V3Pd22In7 (Fmmm) was studied in DFT (r2SCAN), where its shear modulus equals 51 GPa and its Young's modulus equals 139 GPa.
Within DFT (r2SCAN), Gd2Mo3O12 (No. 230) is found to have a shear modulus of 15 GPa and a Young's modulus of 39 GPa.
Within DFT (r2SCAN), CuBe (Pm-3m) is found to have a shear modulus of 81 GPa and a Young's modulus of 206 GPa.
NaSc6SiBr12 (No. 148) was studied in DFT (r2SCAN), where its shear modulus equals 17 GPa and its Young's modulus equals 40 GPa.